Computed values

Q: What does DFT-HSE06 give for monoclinic Cu2ZnIn2SeS4 (Cm, No. 8) (remark: doubtful: it includes the strain energy of another functional's geometry)?
A: The mixing energy relative to Cu2ZnIn2Se5 and Cu2ZnIn2S5 in the Cm structure is 6.179 meV atom⁻¹.

Task: estimate the AM05 result for monoclinic Cu2ZnIn2Se4S (Cm, No. 8) (remark: doubtful: it includes the strain energy of another functional's geometry).
Answer: mixing energy relative to Cu2ZnIn2Se5 and Cu2ZnIn2S5 in the Cm structure 2.442 meV atom⁻¹

Task: estimate the DFT-HSE06 result for monoclinic Cu2ZnIn2Se2S3 (Cm, No. 8) (remark: doubtful: it includes the strain energy of another functional's geometry).
Answer: mixing energy relative to Cu2ZnIn2Se5 and Cu2ZnIn2S5 in the Cm structure 7.525 meV atom⁻¹